{"compound": "monoclinic ZnHg₂SeTe₂", "space_group": "Cm", "method": "PBEsol", "calculated energy band gap [eV]": 0.00}
{"compound": "CaPd2SiP", "space_group": "I4mm", "system": "(100) surface, 8.2 Å film", "method": "r2SCAN-L", "electronic density of states near the Fermi level (within about 0.2 eV) [states/eV per atom]": 0.523}